DFT results

Q: What does DFT (PBEsol) give for a neutral oxygen vacancy ($\mathrm{V_{O}}$) in MnO (space group R$\bar{3}$m, No. 166) (supercell of 28 atoms)?
A: The net μ$_{spin}$ per cell is 0.000 μ_B and the maximum spin magnetic moment on a single atom is 4.272 μ_B.

Task: estimate the DFT (PBE) result for tin substituting for gallium ($\mathrm{Sn_{Ga}}$) in AlGaO$_{6}$Sc$_{2}$ (space group R3, No. 146) (site fraction 1/4).
Answer: net μ$_{spin}$ per cell 0.999 μ_B and maximum spin magnetic moment on a single atom 0.333 μ_B

Task: estimate the DFT (PBE) result for a neutral gallium vacancy ($\mathrm{V_{Ga}}$) in GaP (supercell of 32 atoms) (remark: doubtful: the moment doesn't fit the electron count, so bands are partly filled on this k-mesh).
Answer: net μ$_{spin}$ per cell 1.883 μ_B and maximum spin magnetic moment on a single atom 0.172 μ_B

Task: estimate the rVV10 result for a neutral nitrogen vacancy ($\mathrm{V_{N}}$) (site 7 of 8) in GeN$_{8}$Si$_{5}$ (space group Pm, No. 6) (supercell of 28 atoms) (remark: doubtful).
Answer: net μ$_{spin}$ per cell 0.497 μ_B and maximum spin magnetic moment on a single atom 0.063 μ_B

Task: estimate the revTPSS result for boron substituting for carbon ($\mathrm{B_{C}}$) in monoclinic CNa$_{2}$O$_{3}$ (dopant: B, 12.5%).
Answer: net μ$_{spin}$ per cell 1 μ_B and maximum spin magnetic moment on a single atom 0.261 μ_B

Q: What does DFT (PBEsol) give for cadmium substituting for gallium ($\mathrm{Cd_{Ga}}$) in GaN (site fraction 1/18) (remark: doubtful: the moment doesn't fit the electron count, so bands are partly filled on this k-mesh)?
A: The net μ$_{spin}$ per cell is 0.772 μ_B and the maximum spin magnetic moment on a single atom is 0.106 μ_B.

Q: What does r2SCAN+D3(BJ) give for gold substituting for beryllium ($\mathrm{Au_{Be}}$) in BeBr$_{2}$ (space group P3$_{1}$21, No. 152) (site fraction 1/9)?
A: The net μ$_{spin}$ per cell is 1 μ_B and the maximum spin magnetic moment on a single atom is 0.349 μ_B.

Q: What does HSE06 hybrid DFT give for arsenic substituting for selenium ($\mathrm{As_{Se}}$) in S$_{3}$SeSn$_{2}$ (space group Ima2, No. 46) (site fraction 1/4)?
A: The net μ$_{spin}$ per cell is 0.999 μ_B and the maximum spin magnetic moment on a single atom is 0.271 μ_B.

Task: estimate the revTPSS result for carbon substituting for nitrogen ($\mathrm{C_{N}}$) (site 2 of 2) in beta-N$_{4}$Si$_{3}$ (dopant: C, 12.5%).
Answer: net μ$_{spin}$ per cell 1 μ_B and maximum spin magnetic moment on a single atom 0.348 μ_B

Task: estimate the r2SCAN meta-GGA result for the neutral arsenic self-interstitial ($\mathrm{As_{i}}$) in Al$_{4}$AsP$_{3}$ (space group P$\bar{4}$3m, No. 215) (supercell of 32 atoms) (remark: doubtful).
Answer: net μ$_{spin}$ per cell 0.985 μ_B

Q: What does PBE+D3 give for copper substituting for zinc ($\mathrm{Cu_{Zn}}$) in Al$_{3}$GaO$_{8}$Zn$_{2}$ (space group R$\bar{3}$m, No. 166) (site fraction 1/4)?
A: The net μ$_{spin}$ per cell is 1 μ_B and the maximum spin magnetic moment on a single atom is 0.608 μ_B.

Task: estimate the DFT (PBE) result for gallium substituting for silicon ($\mathrm{Ga_{Si}}$) in GeN$_{6}$Si$_{2}$Zn$_{3}$ (space group P31m, No. 157) (site fraction 1/6) (remark: doubtful).
Answer: net μ$_{spin}$ per cell 0.187 μ_B and maximum spin magnetic moment on a single atom 0.030 μ_B

Task: estimate the PBE+D3(BJ) result for germanium substituting for indium ($\mathrm{Ge_{In}}$) (next to 1 Ga and 3 S) in GaIn$_{3}$S$_{2}$Se$_{2}$ (space group P3m1, No. 156) (dopant: Ge, 8.33%) (remark: doubtful: the moment doesn't fit the electron count, so bands are partly filled on this k-mesh).
Answer: net μ$_{spin}$ per cell 0.666 μ_B and maximum spin magnetic moment on a single atom 0.079 μ_B

Task: estimate the DFT (PBEsol) result for iodine substituting for tellurium ($\mathrm{I_{Te}}$) (site 2 of 4) in Cd$_{5}$STe$_{4}$ (space group Cm, No. 8) (site fraction 1/12) (remark: doubtful).
Answer: net μ$_{spin}$ per cell 0.481 μ_B and maximum spin magnetic moment on a single atom 0.025 μ_B

Q: What does DFT (PBEsol) give for Ag substituting for Zn in ZnSnN2 (space group R3m) (1 in 7) (remark: doubtful: the moment doesn't fit the electron count, so bands are partly filled on this k-mesh)?
A: The net μ$_{spin}$ per cell is 0.629 μ_B and the maximum spin magnetic moment on a single atom is 0.108 μ_B.

Q: What does PBE+D3(BJ) give for a neutral potassium vacancy ($\mathrm{V_{K}}$) in perovskite F$_{3}$KMg (space group Pm$\bar{3}$m, No. 221) (supercell of 40 atoms) (remark: doubtful)?
A: The net μ$_{spin}$ per cell is 0.000 μ_B and the maximum spin magnetic moment on a single atom is 0.000 μ_B.